Simulation summary

formula  space group  theory  result
NaPd3H  Amm2  r²SCAN  current spin polarization P (majority minus minority) 0.00 %; lowest plasma frequency ωp along any direction 3.36 eV; ωp (maximum over directions) 6.26 eV; ρλ product 14.0 10⁻¹⁶ Ω m²; ρλ along the best axis 7.8 10⁻¹⁶ Ω m²; resistivity scaling figure of merit ρ0 × λ (worst axis) 25.1 10⁻¹⁶ Ω m²
Hf₃Zr₂C₂  P3m1  r²SCAN  current spin polarization P (majority minus minority) 0.00 %; lowest plasma frequency ωp along any direction 0.96 eV; ωp (maximum over directions) 3.30 eV; ρλ product 22.9 10⁻¹⁶ Ω m²; ρλ along the best axis 16.1 10⁻¹⁶ Ω m²; resistivity scaling figure of merit ρ0 × λ (worst axis) 156.8 10⁻¹⁶ Ω m²
Tm₁₁S₁₅  C2/m  r²SCAN  current spin polarization P (majority minus minority) 0.00 %; lowest plasma frequency ωp along any direction 0.37 eV; ωp (maximum over directions) 3.09 eV; ρλ product 46.7 10⁻¹⁶ Ω m²; ρλ along the best axis 31.3 10⁻¹⁶ Ω m²; vF (rms) 6.05 10⁵ m/s
Sr₂Ni₅Ge₃  R-3m  r²SCAN  current spin polarization P (majority minus minority) 0.00 %; ωp (maximum over directions) 5.88 eV; ρλ product 12.9 10⁻¹⁶ Ω m²; ρλ along the best axis 8.7 10⁻¹⁶ Ω m²; vF (rms) 5.61 10⁵ m/s
Cu₃Al  Pmmn  r²SCAN  current spin polarization P (majority minus minority) 0.00 %; lowest plasma frequency ωp along any direction 7.36 eV; ωp (maximum over directions) 8.94 eV; ρλ product 7.9 10⁻¹⁶ Ω m²; ρλ along the best axis 6.8 10⁻¹⁶ Ω m²; resistivity scaling figure of merit ρ0 × λ (worst axis) 9.2 10⁻¹⁶ Ω m²
Pb5InTe4  I4/mmm  r2SCAN+rVV10  current spin polarization P (majority minus minority) 0.00 %; vF (rms) 8.30 10⁵ m/s; lowest plasma frequency ωp along any direction 3.84 eV; ρλ product 24.1 10⁻¹⁶ Ω m²; ρλ along the best axis 15.9 10⁻¹⁶ Ω m²; resistivity scaling figure of merit ρ0 × λ (worst axis) 32.3 10⁻¹⁶ Ω m²
Ni2ZnGe  Fm-3m  r²SCAN  current spin polarization P (majority minus minority) 0.00 %; lowest plasma frequency ωp along any direction 6.94 eV; ωp (maximum over directions) 6.94 eV; ρλ product 7.2 10⁻¹⁶ Ω m²; ρλ along the best axis 7.2 10⁻¹⁶ Ω m²; resistivity scaling figure of merit ρ0 × λ (worst axis) 7.2 10⁻¹⁶ Ω m²
tin ditelluride (SnTe₂)  P-3m1  r2SCAN+rVV10  current spin polarization P (majority minus minority) 0.00 %; vF (rms) 4.35 10⁵ m/s; lowest plasma frequency ωp along any direction 2.02 eV; ρλ product 49.1 10⁻¹⁶ Ω m²; ρλ along the best axis 37.0 10⁻¹⁶ Ω m²; resistivity scaling figure of merit ρ0 × λ (worst axis) 58.6 10⁻¹⁶ Ω m²
Sn₂MoS₂  P-6m2  r²SCAN  current spin polarization P (majority minus minority) 0.00 %; lowest plasma frequency ωp along any direction 0.79 eV; ωp (maximum over directions) 8.03 eV; ρλ product 14.6 10⁻¹⁶ Ω m²; ρλ along the best axis 9.9 10⁻¹⁶ Ω m²; resistivity scaling figure of merit ρ0 × λ (worst axis) 415.8 10⁻¹⁶ Ω m²
Mn5Si3-type pentatitanium trisilicide  -  r²SCAN  current spin polarization P (majority minus minority) 0.00 %; lowest plasma frequency ωp along any direction 2.26 eV; ωp (maximum over directions) 3.12 eV; ρλ product 21.9 10⁻¹⁶ Ω m²; ρλ along the best axis 16.1 10⁻¹⁶ Ω m²; resistivity scaling figure of merit ρ0 × λ (worst axis) 26.7 10⁻¹⁶ Ω m²
Sb₅Se₅S₂  C2/m  r2SCAN+rVV10  current spin polarization P (majority minus minority) 0.00 %; vF (rms) 6.63 10⁵ m/s; lowest plasma frequency ωp along any direction 0.52 eV; ρλ product 43.6 10⁻¹⁶ Ω m²; ρλ along the best axis 21.2 10⁻¹⁶ Ω m²; resistivity scaling figure of merit ρ0 × λ (worst axis) 912.8 10⁻¹⁶ Ω m²
Zn₃SbTe₂  P3m1  r2SCAN+rVV10  current spin polarization P (majority minus minority) 0.00 %; vF (rms) 5.28 10⁵ m/s; lowest plasma frequency ωp along any direction 1.92 eV; ρλ product 34.6 10⁻¹⁶ Ω m²; ρλ along the best axis 27.4 10⁻¹⁶ Ω m²; resistivity scaling figure of merit ρ0 × λ (worst axis) 72.4 10⁻¹⁶ Ω m²
Zn₂GaAl  R3m  r2SCAN+rVV10  current spin polarization P (majority minus minority) 0.00 %; vF (rms) 13.65 10⁵ m/s; lowest plasma frequency ωp along any direction 9.29 eV; ρλ product 7.3 10⁻¹⁶ Ω m²; ρλ along the best axis 6.1 10⁻¹⁶ Ω m²; resistivity scaling figure of merit ρ0 × λ (worst axis) 8.0 10⁻¹⁶ Ω m²
Mo₂Pt  Cmcm  r²SCAN  current spin polarization P (majority minus minority) 0.00 %; lowest plasma frequency ωp along any direction 4.19 eV; ωp (maximum over directions) 4.90 eV; ρλ product 10.4 10⁻¹⁶ Ω m²; ρλ along the best axis 9.0 10⁻¹⁶ Ω m²; resistivity scaling figure of merit ρ0 × λ (worst axis) 11.6 10⁻¹⁶ Ω m²
NiAs-type IrSn  -  r²SCAN  current spin polarization P (majority minus minority) 0.00 %; lowest plasma frequency ωp along any direction 5.32 eV; ωp (maximum over directions) 6.91 eV; ρλ product 11.3 10⁻¹⁶ Ω m²; ρλ along the best axis 10.1 10⁻¹⁶ Ω m²; resistivity scaling figure of merit ρ0 × λ (worst axis) 14.9 10⁻¹⁶ Ω m²
Cu₃ZnGa₃  R3m  r²SCAN  current spin polarization P (majority minus minority) 0.00 %; lowest plasma frequency ωp along any direction 7.66 eV; ωp (maximum over directions) 7.86 eV; ρλ product 9.8 10⁻¹⁶ Ω m²; ρλ along the best axis 9.6 10⁻¹⁶ Ω m²; resistivity scaling figure of merit ρ0 × λ (worst axis) 10.1 10⁻¹⁶ Ω m²
pyrite-type silicon diphosphide  Pa-3  r²SCAN  current spin polarization P (majority minus minority) 0.00 %; lowest plasma frequency ωp along any direction 2.81 eV; ωp (maximum over directions) 2.81 eV; ρλ product 39.9 10⁻¹⁶ Ω m²; ρλ along the best axis 39.9 10⁻¹⁶ Ω m²; resistivity scaling figure of merit ρ0 × λ (worst axis) 39.9 10⁻¹⁶ Ω m²
AgAuHg  P3m1  r2SCAN+rVV10  current spin polarization P (majority minus minority) 0.00 %; vF (rms) 13.17 10⁵ m/s; lowest plasma frequency ωp along any direction 7.56 eV; ρλ product 11.4 10⁻¹⁶ Ω m²; ρλ along the best axis 11.3 10⁻¹⁶ Ω m²; resistivity scaling figure of merit ρ0 × λ (worst axis) 11.6 10⁻¹⁶ Ω m²
Li₁₂Al₃Si₄  I-43d  r²SCAN  current spin polarization P (majority minus minority) 0.00 %; lowest plasma frequency ωp along any direction 2.74 eV; ωp (maximum over directions) 2.74 eV; ρλ product 26.7 10⁻¹⁶ Ω m²; ρλ along the best axis 26.7 10⁻¹⁶ Ω m²; resistivity scaling figure of merit ρ0 × λ (worst axis) 26.7 10⁻¹⁶ Ω m²
CaY₂Te₈Se₂  P-4m2  r²SCAN  current spin polarization P (majority minus minority) 0.00 %; lowest plasma frequency ωp along any direction 0.24 eV; ωp (maximum over directions) 8.70 eV; ρλ product 15.8 10⁻¹⁶ Ω m²; ρλ along the best axis 10.5 10⁻¹⁶ Ω m²; vF (rms) 15.59 10⁵ m/s
Ni2PdP  Cmcm  r²SCAN  current spin polarization P (majority minus minority) 0.00 %; lowest plasma frequency ωp along any direction 3.68 eV; ωp (maximum over directions) 5.35 eV; ρλ product 12.4 10⁻¹⁶ Ω m²; ρλ along the best axis 8.3 10⁻¹⁶ Ω m²; resistivity scaling figure of merit ρ0 × λ (worst axis) 17.4 10⁻¹⁶ Ω m²
BaSr₂As  R-3m  r2SCAN+rVV10  current spin polarization P (majority minus minority) -93 %; vF (rms) 3.84 10⁵ m/s; lowest plasma frequency ωp along any direction 0.64 eV; ρλ product 154.6 10⁻¹⁶ Ω m²; ρλ along the best axis 118.7 10⁻¹⁶ Ω m²; resistivity scaling figure of merit ρ0 × λ (worst axis) 392.0 10⁻¹⁶ Ω m²
Ta₅S₈  P6₃/mmc  r²SCAN  current spin polarization P (majority minus minority) 11 %; lowest plasma frequency ωp along any direction 1.19 eV; ωp (maximum over directions) 1.37 eV; ρλ product 66.1 10⁻¹⁶ Ω m²; ρλ along the best axis 60.1 10⁻¹⁶ Ω m²; resistivity scaling figure of merit ρ0 × λ (worst axis) 82.6 10⁻¹⁶ Ω m²
Pd₃Se₄  C2/m  r2SCAN+rVV10  current spin polarization P (majority minus minority) 0.00 %; vF (rms) 4.85 10⁵ m/s; lowest plasma frequency ωp along any direction 2.89 eV; ρλ product 20.6 10⁻¹⁶ Ω m²; ρλ along the best axis 15.4 10⁻¹⁶ Ω m²; resistivity scaling figure of merit ρ0 × λ (worst axis) 28.5 10⁻¹⁶ Ω m²
PtGa₄  Im-3m  r²SCAN  current spin polarization P (majority minus minority) 0.00 %; lowest plasma frequency ωp along any direction 7.79 eV; ωp (maximum over directions) 7.79 eV; ρλ product 8.3 10⁻¹⁶ Ω m²; ρλ along the best axis 8.3 10⁻¹⁶ Ω m²; resistivity scaling figure of merit ρ0 × λ (worst axis) 8.3 10⁻¹⁶ Ω m²
Cu3Zn2Ga  Pmma  r²SCAN  current spin polarization P (majority minus minority) 0.00 %; lowest plasma frequency ωp along any direction 7.74 eV; ωp (maximum over directions) 8.72 eV; ρλ product 8.9 10⁻¹⁶ Ω m²; ρλ along the best axis 8.0 10⁻¹⁶ Ω m²; resistivity scaling figure of merit ρ0 × λ (worst axis) 9.7 10⁻¹⁶ Ω m²
LiTi3N4  Pm-3m  r²SCAN  current spin polarization P (majority minus minority) 0.00 %; lowest plasma frequency ωp along any direction 4.77 eV; ωp (maximum over directions) 4.77 eV; ρλ product 15.9 10⁻¹⁶ Ω m²; ρλ along the best axis 15.9 10⁻¹⁶ Ω m²; resistivity scaling figure of merit ρ0 × λ (worst axis) 15.9 10⁻¹⁶ Ω m²
YZr₃S₆  C2/m  r2SCAN+rVV10  current spin polarization P (majority minus minority) 0.00 %; vF (rms) 5.37 10⁵ m/s; lowest plasma frequency ωp along any direction 2.43 eV; ρλ product 17.2 10⁻¹⁶ Ω m²; ρλ along the best axis 12.7 10⁻¹⁶ Ω m²; resistivity scaling figure of merit ρ0 × λ (worst axis) 43.3 10⁻¹⁶ Ω m²
Zn₄Si  P-3m1  r²SCAN  current spin polarization P (majority minus minority) 0.00 %; lowest plasma frequency ωp along any direction 6.92 eV; ωp (maximum over directions) 9.12 eV; ρλ product 10.4 10⁻¹⁶ Ω m²; ρλ along the best axis 9.2 10⁻¹⁶ Ω m²; resistivity scaling figure of merit ρ0 × λ (worst axis) 11.1 10⁻¹⁶ Ω m²
RbKBi₂O₆  Fm-3m  r²SCAN  current spin polarization P (majority minus minority) 0.00 %; lowest plasma frequency ωp along any direction 2.45 eV; ωp (maximum over directions) 2.45 eV; ρλ product 33.3 10⁻¹⁶ Ω m²; ρλ along the best axis 33.3 10⁻¹⁶ Ω m²; resistivity scaling figure of merit ρ0 × λ (worst axis) 33.3 10⁻¹⁶ Ω m²
tin monophosphide (SnP)  Cmcm  r²SCAN  current spin polarization P (majority minus minority) 0.00 %; lowest plasma frequency ωp along any direction 1.67 eV; ωp (maximum over directions) 8.67 eV; ρλ product 12.3 10⁻¹⁶ Ω m²; ρλ along the best axis 8.5 10⁻¹⁶ Ω m²; resistivity scaling figure of merit ρ0 × λ (worst axis) 99.6 10⁻¹⁶ Ω m²
ThRu₃Si₂  P6₃/mcm  r²SCAN  current spin polarization P (majority minus minority) 0.00 %; lowest plasma frequency ωp along any direction 2.33 eV; ωp (maximum over directions) 6.77 eV; ρλ product 12.9 10⁻¹⁶ Ω m²; ρλ along the best axis 6.1 10⁻¹⁶ Ω m²; resistivity scaling figure of merit ρ0 × λ (worst axis) 29.7 10⁻¹⁶ Ω m²